baddeleyite-type hafnium oxide, N substituting for O, on the O site with 4 Hf neighbours at a mean 2.20 Å, net spin 1 μB at charge 0 and 0 μB at charge -1, in a metastable form at charge 0 by HSE06 (remark: one charge is never the lowest (negative U)) -> mass-weighted structural difference ΔQ = (Σ mi ΔR_i²)^½ between charge states 0 and -1 3.10 amu^½ Å, peak atomic displacement for the 0/-1 charge-state pair 0.17 Å